Calculations on Zr3W2 (space group I4/mmm) with HSE yield a C44 of 25.06 GPa, a Poisson's ratio from the Hill-averaged bulk and shear moduli of 0.368, an isotropic aggregate VP of 3.789 km/s, a polycrystalline shear wave velocity of 1.729 km/s and a θD from elastic constants of 214.0 K. Calculations on MoFeB2 (space group Amm2) with SevenNet-0 (machine-learned potential) yield a V/N of 9.5 Å3/atom.